Simulation summary

LDA run on wurtzite ZnO co-doped with Na (25% of cation sites) and B (25% of cation sites), fully relaxed Zn24Na12B12O48 supercell, one special quasi-random structure (remark: the same calculation in r2SCAN+rVV10 missed its lab check) finished: in-plane optical dielectric constant (perpendicular to c) = 3.56, ε∞ (E ∥ c) = 3.55
harmonic transition-state theory on optB88-vdW//rev-vdW-DF2 run on reaction SiH4* → SiH3* + H* on Si-terminated CoSi2(111) precovered with 6.3 CH2CHCH2 per nm², lateral cell area: 1.12 nm² (remark: the same calculation in rev-vdW-DF2 missed its lab check on clean surfaces' barriers; the barrier may be too high, as the path starts above the reactants' lowest state; the surface itself rearranges; the layer rearranges into a higher form than its reference, and a lower one may exist; the search may have missed a lower arrangement of the layer; the barrier may be too low, as DFT didn't follow the whole path) finished: log10(reaction probability per collision from the gas) at 300 °C, site blocking by the layer ignored = -19.2
r2SCAN+rVV10 run on MoCl5 on chlorinated monoclinic HfO2(-111) with 2.3 singly coordinated (terminal) and 6.9 bridging Cl per nm², molecular adsorption, coverage 0.76 nm⁻² (remark: not checked against measurements) finished: Ead (negative values indicate attraction to the surface) = -0.58 eV
r2SCAN+rVV10 run on free-standing (001)-cut membrane of rutile-structured TiO2 (P42/mnm) comprising 10 cationic layers, p(2×2), both faces with 2 O replaced by 2 Cl apiece, per 84 Å² cell (remark: not checked against measurements) finished: mean interplanar spacing of cation planes 1 and 2 over both film surfaces, indexed from each surface inwards = 1.182 angstrom, mean interplanar spacing of cation planes 2 and 3 over both film surfaces, indexed from each surface inwards = 1.734 angstrom, mean interplanar spacing of cation planes 3 and 4 over both film surfaces, indexed from each surface inwards = 1.281 angstrom, mean interplanar spacing of cation planes 4 and 5 over both film surfaces, indexed from each surface inwards = 1.662 angstrom, mean interplanar spacing of cation planes 5 and 6 over both film surfaces, indexed from each surface inwards = 1.305 angstrom
r²SCAN run on Cu (Fm-3m), Co-Cl pair (Co on Cu's site and Cl on Cu's site), 108-site supercell, 2.37 Å apart, on lattice sites 2.53 Å apart, sharing 4 host neighbours (remark: a lower filling of the d orbitals may be missing) finished: local magnetic moment on Co = 1.78 Bohr magnetons, local magnetic moment on Cl = 0.00 Bohr magnetons
r²SCAN run on monoclinic ZrO2 (P21/c), Cl on O's site, on the O site with 3 Zr neighbours at a mean 2.09 Å, net spin 1 μB at charge +2 and 0 μB at charge +1 (remark: one charge is never the lowest (negative U); one charge would lose its carrier to a band; the host also self-traps holes; such energies were too low in their lab check) finished: vertical photoionisation energy for hole release from charge state +2 = 0.81 eV
r2SCAN+rVV10//rev-vdW-DF2 run on CH3C(CH2)CH2 on the Al-terminated (10-11) surface of Ni2Al3 (remark: the same calculation in rev-vdW-DF2 missed its lab check) finished: formation energy relative to CH4(g) and H2(g) = 2.54 eV
G0W0@ωB97X-D3(BJ)//ωB97X-D3(BJ) run on gaseous Zn(OiPr)2, name: diisopropoxozinc (remark: not checked against measurements) finished: binding energy of occupied level 14 counted down from the HOMO, degenerate levels counted once = 17.2 eV, binding energy of occupied level 15 counted down from the HOMO, degenerate levels counted once = 17.5 eV, binding energy of occupied level 16 counted down from the HOMO, degenerate levels counted once = 17.6 eV, binding energy of occupied level 17 counted down from the HOMO, degenerate levels counted once = 19.2 eV, binding energy of occupied level 18 counted down from the HOMO, degenerate levels counted once = 19.6 eV, binding energy of occupied level 19 counted down from the HOMO, degenerate levels counted once = 22.6 eV
HSE06//r2SCAN+rVV10 run on rearranged form of fluorinated α-Al2O3(1-102), with terminal F and bridging F, after replacing 1.6 O per nm² by 2 F each, removal of one surface atom as AlF3(g), 1.22 nm² cell (remark: not checked against measurements; a rebuilt layer, which a real surface needn't reach; an upper bound) finished: minimum removal energy over the sites sampled, any ligands coming from the surface = 2.69 eV
r2SCAN with HSE06 band edges run on Aurivillius-phase SrBi2Ta2O9 (Cmc21), Mn on Sr's site, in the growth that favours it most, with chemical potentials relative to the elements of -2.02 eV for Mn and -5.01 eV for Sr (remark: not checked against measurements) finished: defect formation energy of the +4 charge state for EF at the valence band edge = -3.18 eV, defect formation energy of the +3 charge state for EF at the valence band edge = -2.69 eV, defect formation energy of the +2 charge state for EF at the valence band edge = -1.90 eV, defect formation energy of the +1 charge state for EF at the valence band edge = -0.79 eV, defect formation energy of the 0 charge state for EF at the valence band edge = 1.08 eV, formation energy for EF in the middle of the band gap = 1.08 eV
HSE06 run on aluminium nitride, complex of Ti substituting for Al and Li substituting for Al, charge +1, spin 1, about C1 symmetry, nucleus: N with 3 Al at 1.89 to 1.92 Å and 1 Li at 2.16 Å, with the most spin (remark: the ground state is unsure) finished: a_iso(¹⁴N) = 9.85 MHz, ¹⁴N dipolar HFCC A_dip (A∥ = A_iso + 2A_dip) = 17.5 MHz, CQ(¹⁴N) = 5.64 MHz, electric field gradient asymmetry parameter = 0.03, net spin within the atom's Voronoi cell = 0.752 electrons, s-orbital spin population in the atom's PAW sphere = 0.017 electrons
LAK ΔSCF on r2SCAN geometries run on amorphous InGaO_x (In/Ga = 1/2), nearest metal to an H on metal at an O vacancy holding one H (charge +1) (remark: not checked against measurements; a learned potential made the glass; some sites aren't minima in HSE06; some sites include a lasting rearrangement of the glass) finished: 1-standard-deviation spread of the Ga 2p XPS chemical shift over the 21 sites at which that atom is gallium = 0.24 eV
HSE06 on r2SCAN geometries run on amorphous Ga-Zn oxide (Ga:Zn = 1:5), Ga atom (neighbours O at 1.82, 1.84, 1.87 and 1.90 Å; nearest metal Zn at 2.77 Å; 4.67 Å from the defect) at an O vacancy holding one H (charge 0; as H on metal; the missing O was bonded to 1 Ga and 2 Zn; nearest metals Zn at 1.6 Å, Ga at 1.9 Å, Zn at 1.9 Å, Zn at 3.1 Å and Zn at 3.5 Å) (remark: a learned potential made the glass; it may ionize in a larger cell; this form is never the stable one in HSE06) finished: s-orbital spin population in the atom's PAW sphere = 0.004 electrons, p-projected spin density integrated over the atomic PAW sphere = 0.003 electrons, d-projected spin population within the atomic PAW sphere = 0.001 electrons
r2SCAN on HSE06 geometries run on β-gallia, complex of Sn substituting for Ga and Mg substituting for Ga, charge +1, spin 1/2, on the Ga site with 6 O at a mean 2.00 Å and the Ga site with 6 O at a mean 2.00 Å, about C1 symmetry, nucleus: Sn with 6 O at 1.99 to 2.11 Å, part of the defect, 4.82 Å from the atom with the most spin finished: net spin within the atom's Voronoi cell = 0.000 electrons
PBEsol ΔSCF on HSE06 geometries run on a-HfO2 on a-SiO2, O atom (bonded to 4 Hf at 2.11 to 2.69 Å; 2.5 Å from the defect's centre; 2.7 Å into the amorphous HfO2 from the interface) at interstitial O (charge 0; 1.8 Å into the amorphous HfO2 from the interface) in a stack (remark: atoms' shifts narrowly missed their lab check; one small model of the interface; includes a wider rearrangement of the stack; atoms move off their sites) finished: O 1s core-level shift with respect to the mean binding energy in the interior of a-HfO2 without the defect = -0.25 eV, initial-state contribution to the O 1s core-level shift relative to the mean line position inside defect-free amorphous HfO2 = -0.09 eV, O 1s binding energy shift arising from final-state effects, relative to the average line inside the amorphous HfO2 in the absence of the defect = -0.16 eV
r²SCAN run on amorphous oxide with a metal composition of In:Ga:Zn = 3:2:1, hydroxyl's O at interstitial H (charge +1) (remark: such values missed their lab check; a learned potential made the glass; some sites include a lasting rearrangement of the glass) finished: average magnitude of C_Q = e²qQ/h for ¹⁷O over the 8 sites with a bonding environment of 2 In and 1 Ga = 5.19 MHz, average magnitude of C_Q = e²qQ/h for ¹⁷O over the 4 sites with a bonding environment of 2 In and 1 Zn = 5.13 MHz, average magnitude of C_Q = e²qQ/h for ¹⁷O over the 5 sites with a bonding environment of 1 In and 1 Ga = 5.85 MHz
r²SCAN run on 4H-carborundum (P63mc), complex of Mg substituting for Si and Ga substituting for Si, most stable configuration of each charge state (remark: the spin is unsure; not checked against measurements) finished: acceptor level (0/−) above Ev = 0.38 eV, ∂(ε(0/-1) − E_VBM)/∂P = 1 meV/GPa, pressure dependence of the (0/-1) level depth below EC, d(EC − ET)/dP = 2 meV/GPa
r²SCAN run on clean Al(110) + 8.9 Br/nm², recoil ejection of Br from the surface, 0.90 nm² slab at 0 K, outermost Br launched along the outward normal, 1 bond to substrate Al finished: r(Br–Al) of the bond to the substrate prior to the kick = 2.25 angstrom, atoms-in-molecules (AIM) charge on the kicked Br before the impulse = -0.75 e, avg. Bader charge (bonded Al neighbors, pre-kick) = 2.27 e
r2SCAN+rVV10//rev-vdW-DF2 run on the reaction CH3CH2CH2* → CH3CH2CH* + H* on Si-terminated Mo5Si3(110) (remark: not checked against measurements) finished: reaction energy E_rxn, non-interacting separate adsorbates = -0.15 eV
dielectric-dependent range-separated hybrid r2SCAN run on vacancy of In beside an adatom of H in free-standing monolayer InSe (remark: one charge is never the lowest in HSE06 (negative U); a lower state was found; such values missed their lab check) finished: double donor level (2+/+) above Ev = 0.63 eV, double donor level (2+/+) below Ec = 2.54 eV, ε(+2/+1) − E_vac = -6.31 eV
r²SCAN run on elemental silicon (Fd-3m), ordered alloy with sulfur at a site fraction x = 1/16 on the silicon sublattice, Si15S (R3m), uncharged cell, stretched in the [111] direction with all other strains free to relax (remark: the cell distorts with no load, and only one orientation of that was followed; a metastable form, as the cell has a lower one with no load) finished: strain energy at 1% tensile strain = 1.0 meV/atom, strain energy at 2.5% tensile strain = 6.0 meV/atom, strain energy at 5% tensile strain = 23.3 meV/atom, strain energy at 7.5% tensile strain = 50.8 meV/atom
PBEsol on r2SCAN geometries run on TiSi2 (Cmcm), Fe migration by the vacancy mechanism, on Ti's site, paired with a vacancy of Ti, axes a < c < b (remark: not checked against measurements) finished: binding energy of the solute–vacancy pair (positive values mean binding) = 0.08 eV
r²SCAN run on amorphous GaZnO_x (Ga/Zn = 5/1), O atom (bonded to 2 Ga and 1 Zn at 1.83 to 1.95 Å), no defects, quench #7 (remark: such values missed their lab check; a learned potential made the glass) finished: ¹⁷O quadrupole coupling constant (C_Q) = 5.17 MHz, quadrupolar asymmetry parameter ηQ = 0.23
HSE06 (partly with r2SCAN force constants) + T-matrix and Boltzmann transport run on gallium mononitride, Pt substituting for Ga, charge state -1, 2 unpaired electrons, free-carrier scattering neglected, defect concentration 1 × 10²⁰ cm⁻³, directionally averaged (remark: the same calculation in r2SCAN missed its lab check on dopants that give free carriers; leaves out scattering by the defect's spin or reorientation) finished: lattice thermal conductivity at 300 K with defect scattering from the mass difference only = 111 W m⁻¹ K⁻¹
rev-vdW-DF2 with spin-orbit coupling run on bilayer of α-In2Se3-type Ga2Te3 (fourfold side down) on α-In2Se3-type Ga2Te3 (fourfold side up) in AcBbA BaAcB stacking, stacking listed bottom to top, anions in uppercase (remark: not checked against measurements; rough, as the gap is nearly or fully closed; a layer's own planes slip at some shifts, so it may keep its form only by symmetry) finished: zone-center VBM energy with the top-side vacuum level set to zero = -5.158 eV, layer-projected weight of the valence band maximum (VBM) on layer 1 from the bottom = 50 %, layer-projected weight of the valence band maximum (VBM) on layer 2 from the bottom = 50 %, conduction-band minimum E_CBM at fractional position 0.96 along Γ→M, with the vacuum level above set to zero = -5.106 eV, layer 1 character of the conduction-band minimum (bottom layer = 1) = 50 %, layer 2 character of the conduction-band minimum (bottom layer = 1) = 50 %
RPBE//rev-vdW-DF2 run on adsorbed HCOOH on chd-precovered (1.3 nm⁻²) Ru(0001), 1.59 nm² cell, chd: 1,3-cyclohexadiene (remark: the same calculation in rev-vdW-DF2 missed its lab check on clean surfaces; the search may have missed a lower arrangement of the layer; the clean surface's cell may differ in width) finished: coverage-induced change in adsorption energy from the clean surface (positive if weaker) = 0.18 eV
r²SCAN run on zinc monoselenide, complex of Li substituting for Zn and Al substituting for Zn, charge 0, Cs symmetry, local vibrational mode: the highest of 6, mainly a stretch of Se-Li finished: harmonic vibrational frequency = 394 1/cm, harmonic mode frequency ω (64-site supercell, Brillouin zone sampled at one point) = 406 1/cm, harmonic vibrational wavenumber after ⁷Li → ⁶Li substitution of the defect Li atom = 424 1/cm
rev-vdW-DF2//r2SCAN+rVV10 run on (-111)-oriented β-ZrF4 surface, reaction Zr* + 4 F* + H2(g) → Zr vacancy + ZrHF3(g) + HF(g) at a top Zr atom (originally bonded to 6 F), A = 1.80 nm² per surface cell (remark: r2SCAN+rVV10 missed its lab check on which materials etch) finished: overall reaction energy, normalised to the number of atoms removed = 4.23 eV
r²SCAN run on amorphous In-Zn oxide (In:Zn = 1:2), Zn atom (bonded to 4 O; 3.18 Å from the defect) at interstitial H (charge -1; as a hydroxyl; nearest metals Zn at 2.5 Å, Zn at 2.6 Å, Zn at 2.7 Å, Zn at 2.8 Å and Zn at 2.9 Å) (remark: not checked against measurements; a learned potential made the glass; it may ionize in a larger cell; metals trap two of the electrons, and in HSE06 such forms are almost never as stable as charge +1; includes a lasting rearrangement of the glass; without the cell's charged background, about 0.2 eV higher per unit of positive charge; with the core hole its sign may differ) finished: Zn 1s BE shift (initial state only) vs. mean Zn BE of the defect-free film = -0.46 eV, Zn 1s binding energy shift without final-state effects, relative to the same atom in the absence of the defect = -0.47 eV
HSE06 run on defect complex of an oxygen vacancy and an added fluorine atom near the a-HfO2/a-Al2O3 heterointerface, 1.9 Å from interface 1 on the amorphous HfO2 side (remark: one site in one model; shallow levels aren't counted; a nearby site is lower; a lower state of another sort isn't counted) finished: most stable defect charge state with the Fermi energy at the amorphous HfO2 valence-band edge = 1 e, stable charge state with the Fermi level at the conduction band minimum of a-HfO2 = -1 e
RPBE on r2SCAN geometries run on single interstitial La atom in a-Ni60Nb40, relaxation started from the biggest holes in the network, averaged over sites (remark: not checked against measurements; a learned potential made the glass) finished: dissolution energy relative to bulk La = 1.75 eV
r2SCAN+rVV10 run on amorphous hydrogenated silicon carbonitride (a-SiCN:H) containing 21 at.% hydrogen (Si46N32C26H28 model), reaction Si-N + HCl → Si-Cl + H-N of one molecule with one Si-N bond, at one 1.71 Å bond picked for a low transition state and as typical, with the attacked Si bonded to 1 H and 3 N, and the leaving N to 1 H and 2 Si at angles of 92° and 131° to the bond (remark: the glass is a bond-switching model; this glass's gap and easiest reactions may be those of defects; the highest of 2 saddles; the attacked bond doesn't fully break) finished: zero-point energy correction to the transition-state energy relative to the free gas and the empty glass = 0.01 eV